Simulation summary

Compound  Symmetry  Theory  Density of states within about 0.4 eV of the Fermi energy [states/eV per atom]  DOS spin polarization near EF [%]  Maximum local spin moment [μB]
FeW3  Fm-3m, cubic  r2SCAN  0.609  27.45  2.520